First-principles data

## Sr5Si4, (010) film, about 7 Å thick, with Ca for the outermost Sr
DFT (PBEsol) results
E_vac − EF: 3.29 eV

## Nb1 Sn1 Ti2(001) (Cmcm, no. 63), 9.4 Å slab
DFT-LDA results
E_vac − EF: 4.26 eV

## Ni1 Ru4 Y5(101) (P4/mmm, no. 123), 13.2 Å slab
MVS results
E_vac − EF: 3.16 eV

## Al5 Ni2 Ti1(100) (I4/mmm, no. 139), 3.9 Å slab
DFT (PBEsol) results
E_vac − EF: 4.44 eV

## Ba1 Bi2 Zn2(100) (I4/mmm, no. 139), 5.0 Å slab
hybrid DFT (HSE06) results
E_vac − EF: 3.93 eV

## NbInS2, (11-20) film, about 8 Å thick, with V for the outermost Nb
hybrid DFT (HSE06) results
E_vac − EF: 4.61 eV

## Ag2 Cu3 Pt1(110) (Pmmm, no. 47), 4.4 Å slab
rMS-RPBEl results
E_vac − EF: 4.76 eV

## Ca2 F1 P1(010) (Pmmn, no. 59), 6.4 Å slab
LAK results
E_vac − EF: 2.68 eV